FeAl₃Si₂(001) [Pbcn] grown on MgO(100) [Fm3̄m] by r2SCAN+rVV10 (remark: this method failed a lab check: work of separation) => work of separation 1.28 J/m²
ZrNbAl₆ (Cmmm, No. 65) by r²SCAN => formation energy -0.47 eV/atom
MgO(100) [Fm3̄m] grown on 6H SiC(101̄0) by r2SCAN+rVV10 => shortest distance across 1.67 Å, interface dipole -1.33 eV
Fm-3m BaO(100) on I4/mmm Sr4P2O(001) by r2SCAN+rVV10 with HSE06 band edges => valence offset (film less substrate) -1.66 eV, conduction offset (film less substrate) -0.343 eV
LuYO₃ (P6₃/mmc, No. 194) by an optimally tuned hybrid (PBE-based, with a spin-orbit correction) => calculated excess of the least direct gap over the band gap, by the optimally tuned hybrid 0.00 eV
P3221 SiO2(01-11) on P21/c La2SiO5(100), fit 3 by r2SCAN+rVV10 with HSE06 band edges => valence offset (film less substrate) -2.06 eV, conduction offset (film less substrate) -0.439 eV
Ca₂SnS₄ (Pnma, No. 62) by r²SCAN => bulk modulus 42 GPa
V on Si(110) by r2SCAN with HSE06 band edges => electron barrier 0.450 eV, hole barrier 0.669 eV [experimental value: V on Si: Schottky barrier for electrons 0.61 eV ((111) face, n-type, polycrystalline contact, XPS)]
Si₀.₁₂₅Ge₀.₇₅Sn₀.₁₂₅–Si heterointerface on a (001) Si₀.₇₁₈₇₅Ge₀.₂₈₁₂₅ substrate by HSE06 with spin–orbit coupling => electron barrier from the first layer into the second -0.410 eV, hole barrier from the first layer into the second 1.04 eV, calculated first layer's gap 0.312 eV, calculated second layer's gap 0.940 eV
K in contact with AlSb(001) by r²SCAN => interface energy -0.665 J/m²
Sb₂Te₃ monolayer contacted by Cu(110) by r2SCAN+rVV10 (remark: the sheet didn't stay whole) => unrelaxed work of separation 1.31 J/m², spacing 2.10 Å, work function of the contact 4.46 eV, change of vacuum level on adding the sheet -0.175 eV
CoSi in contact with InGaAs₂(110) by r2SCAN with HSE06 band edges (remark: this method failed a lab check: a barrier's change between two contacts on one III–V crystal; this method failed a lab check: a barrier's change between two nitrides or other such compounds on Si or Ge) => electron barrier 0.0424 eV, hole barrier 0.477 eV
AlGaAs (Al content 6.25%)–In₀.₁₈₇₅Ga₀.₈₁₂₅As₀.₇₅Sb₀.₂₅ heterointerface on a (001) GaAs substrate by HSE06 with spin–orbit coupling => electron barrier from the first layer into the second -0.150 eV, hole barrier from the first layer into the second -0.498 eV, calculated first layer's gap 1.37 eV, calculated second layer's gap 0.726 eV
InTaO₄(010) [P2/c] grown on GaN(101̄0) [P6₃mc] by r2SCAN+rVV10 => work of separation 2.30 J/m², shortest distance across 1.91 Å, interface dipole -0.785 eV
Ni₄Zn₂Si (P4/mmm, No. 123) by r²SCAN => bulk modulus 175 GPa
SrHfO₃(001) [Pnma]/AlAs(110) [F4̄3m] by r2SCAN+rVV10 with HSE06 band edges => valence offset (film less substrate) -3.21 eV, conduction offset (film less substrate) 0.557 eV
BiMgZnInO₆ (R3, No. 146) by an estimate of the branch point (r2SCAN) => height of the branch point above the valence-band top 2.74 eV
P63mc CdBr2(0001) [4H polytype] on R-3m KHoS2(0001) by r2SCAN+rVV10 => work of separation 0.221 J/m², shortest distance across 3.46 Å, interface dipole 1.88 eV
SnF₄(001) [I4/mmm] grown on MoSe₂(0001) [P6₃/mmc], coincidence cell 2 by r2SCAN+rVV10 => work of separation 0.231 J/m², shortest distance across 3.06 Å, interface dipole 1.83 eV
Fm-3m Ag(111) on R-3c GaF3(01-12), fit 4 by r2SCAN+rVV10 with HSE06 band edges (remark: this method failed a lab check: a barrier's change between two metals on one substrate) => electron barrier 0.405 eV, hole barrier 7.36 eV
Mn2Fe3Si (P4mm) by r²SCAN => volume 12.0 Å³/atom
PtGe₂(101) [Pnnm] grown on C(111) [Fd3̄m] by r2SCAN+rVV10 => shortest distance across 2.00 Å
NbN(100) [Fm3̄m] grown on NaF(100) [Fm3̄m] by r2SCAN+rVV10 (remark: this method failed a lab check: work of separation) => work of separation 1.38 J/m²
BaHfN₂(001) [P4/nmm] grown on RbLaSe₂(101̄4) [R3̄m] by r2SCAN+rVV10 => work of separation 0.491 J/m², shortest distance across 2.43 Å, interface dipole -1.51 eV